[CCSD(T)//PBE0-D3(BJ)] gas-phase reaction AlH(N(CH3)2)2 → Al(N(CH3)2)2 + H (remark: not checked against measurements): reaction enthalpy at 298 K = 365.0 kJ/mol
[ωB97M(2)//PBE0-D3(BJ)] gas-phase reaction F2 → 2 F (remark: not checked against measurements): reaction enthalpy at 298 K = 147.9 kJ/mol
[ωB97M(2)//PBE0-D3(BJ)] gas-phase reaction MoF6 + SiH4 → MoHF5 + SiH3F (remark: not checked against measurements): reaction enthalpy at 298 K = 9.1 kJ/mol
[CCSD(T)//PBE0-D3(BJ)] gas-phase reaction Ge(OMe)4 + H2S → Ge(OMe)3(SH) + MeOH (remark: not checked against measurements): reaction enthalpy at 298 K = -2.5 kJ/mol
[r²SCAN+rVV10//PBE0-D3(BJ)] gas-phase reaction WO2Br → WOBr + O (remark: not checked against measurements): reaction enthalpy at 298 K = 702.6 kJ/mol
[ωB97M-V//PBE0-D3(BJ) in PySCF] gas-phase reaction RuCl2(CO)3 → RuCl2(CO)2 + CO (remark: not checked against measurements): reaction enthalpy at 298 K = 123.8 kJ/mol
[r²SCAN-D4//ωB97X-D3(BJ)] gas-phase ligand exchange Ti(N(CH3)2)4 + AlH(CH3)2 → TiH(N(CH3)2)3 + Al(N(CH3)2)(CH3)2 (remark: not checked against measurements): reaction enthalpy at 298 K = 2.5 kJ/mol
[RPBE//PBE0-D3(BJ)] gas-phase reaction CH3CCC(CH3)O → CH3C(O)CCCH2 + H (remark: not checked against measurements): reaction enthalpy at 298 K = 339.3 kJ/mol
[CCSD(T)//PBE0-D3(BJ)] the gas-phase reaction WF6 → WF5 + F: reaction enthalpy at 298 K = 492.7 kJ/mol
[optB88-vdW//PBE0-D3(BJ)] gas-phase reaction CH3C(CH3)NH → CH3C(CH3)N + H (remark: not checked against measurements): reaction enthalpy at 298 K = 370.1 kJ/mol
[ωB97M(2)//PBE0-D3(BJ)] gas-phase reaction POF3 → PF2O + F (remark: not checked against measurements): reaction enthalpy at 298 K = 586.6 kJ/mol
[r²SCAN+rVV10//PBE0-D3(BJ)] the gas-phase reaction Rh(C2H4)2(acac) → Rh(C2H4)2 + acac, acac: acetylacetonate (remark: not checked against measurements): reaction enthalpy at 298 K = 378.9 kJ/mol
[PW6B95-D3(BJ)//ωB97X-D3(BJ)] gas-phase reaction SiHCl₃ + HCl → SiCl₄ + H₂: reaction enthalpy at 298 K = -76.3 kJ/mol
[ωB97M(2)//PBE0-D3(BJ)] the gas-phase reaction B(NEtMe)3 + H2O → B(NEtMe)2(OH) + HNEtMe (remark: not checked against measurements): reaction enthalpy at 298 K = -28.4 kJ/mol
[ωB97M-V//PBE0-D3(BJ)] the gas-phase reaction CH3C(CH3)NCCH → CH3CNCCH + CH3 (remark: not checked against measurements): reaction enthalpy at 298 K = 394.5 kJ/mol
[optB88-vdW//PBE0-D3(BJ)] gas-phase reaction Al(CH3CH(CH2)CH3)2(CH3) → Al(CH3CH(CH2)CH3)2 + CH3 (remark: not checked against measurements): reaction enthalpy at 298 K = 326.7 kJ/mol
[RPBE//PBE0-D3(BJ)] the gas-phase reaction Al(CH3)2Cp → Al(CH3) + cyclo[CH(CH3)CHCHCHCH] (remark: not checked against measurements): reaction enthalpy at 298 K = 194.4 kJ/mol
[ωB97M(2)//PBE0-D3(BJ)] the gas-phase reaction Hf(N(CH3)2)4 → Hf(CH3NCH2)(N(CH3)2)2 + HN(CH3)2 (remark: not checked against measurements): reaction enthalpy at 298 K = 252.9 kJ/mol
[optB88-vdW//PBE0-D3(BJ)] gas-phase reaction RhO2 → RhO + O (remark: not checked against measurements): reaction enthalpy at 298 K = 494.4 kJ/mol
[r²SCAN-D4//ωB97X-D3(BJ)] gas-phase reaction Si(CH3)3(N(CH3)2) + Si(NH2)4 → Si(CH3)3(NH2) + Si(NH2)3(N(CH3)2), second reactant: a molecular model of an amino group; surface modeled: silicon nitride (remark: not checked against measurements): reaction enthalpy at 298 K = 2.8 kJ/mol
[rev-vdW-DF2//PBE0-D3(BJ)] gas-phase reaction MoO2F2 → MoOF2 + O (remark: not checked against measurements): reaction enthalpy at 298 K = 698.5 kJ/mol
[CCSD(T)//PBE0-D3(BJ)] gas-phase reaction Rh(cod)Cp → Rh(cod) + Cp, cod: 1,5-cyclooctadiene (remark: not checked against measurements): reaction enthalpy at 298 K = 416.5 kJ/mol
[rev-vdW-DF2//PBE0-D3(BJ)] gas-phase reaction Sc(acac)3 → Sc(acac)2(CH3) + CH3C(O)CHCO, acac: acetylacetonate (remark: not checked against measurements): reaction enthalpy at 298 K = 334.1 kJ/mol
[PBE0-D3(BJ)//ωB97X-D3(BJ)] the gas-phase protolysis Pt(CH2CHCH2)2 + N2H4 → Pt(CH2CHCH2)(NH2NH) + CH3CHCH2 (remark: the same calculation in ωB97M-V missed its lab check on transition metals' reaction enthalpies): reaction enthalpy at 298 K = 39.1 kJ/mol